| crystal | symmetry | theory | CBM effective mass [m_0] |
|---|---|---|---|
| LuBiO4 | C2/c | r2SCAN+D4 | 0.29 |